1. amorphous LaAlO3, reaction La-O + HF → La-F + H-O of one molecule with one La-O bond, at one 2.79 Å bond picked for a low transition state, with the attacked La bonded to 6 O, and the leaving O to 4 La at angles of 87°, 127° and 130° to the bond, in the product: r2SCAN+rVV10 (remark: a learned potential made the glass; other bonds change too; the molecule falls apart with no barrier; the attacked bond doesn't fully break) internuclear distance r between the attacked lanthanum and the leaving oxygen 3.01 Å, distance between the attacked La and the F of the molecule 2.65 Å, interatomic distance between the reacting molecule's F and the migrating H 1.58 Å, O···H distance (leaving atom to transferred atom) 0.99 Å
2. amorphous La2Si2O7, reaction La-O + H2O → La-OH + H-O of one molecule with one La-O bond, at one 2.75 Å bond picked for a low transition state, with the attacked La bonded to 8 O, and the leaving O to 1 Si and 2 La at angles of 92° and 98° to the bond, at the transition state: r2SCAN+rVV10 (remark: a learned potential made the glass; other bonds change too; the attacked bond doesn't fully break; the product is barely a minimum) internuclear distance r between the attacked lanthanum and the leaving oxygen 3.09 Å, distance between the attacked La and the O of the molecule 2.85 Å, interatomic distance between the reacting molecule's O and the migrating H 1.31 Å, O···H distance (leaving atom to transferred atom) 1.14 Å